With r²SCAN+rVV10, we obtain for HF adsorbed on clean Si(100)-p(2×2) with tilted dimers, 1.7 molecules nm⁻² (surface area of 1.18 nm² per cell) (remark: from a provisional projection) a mean H-Si ICOHP (added H bonded to 1 Si) of -6.11 eV and a mean H-Si bond order ICOBI (added H bonded to 1 Si) of 0.94.